Calculated properties

| compound | case | functional | remark | segregation energy from the same sort of site in bulk NiAl (negative if bound) (most stable site) [eV] |
|---|---|---|---|---|
| Si substituting for Ni at the Σ5 (310)[001] symmetric tilt grain boundary in CsCl-type NiAl | 1.29 solute atoms per nm² | DFT (r2SCAN) | not checked against measurements | -1.57 |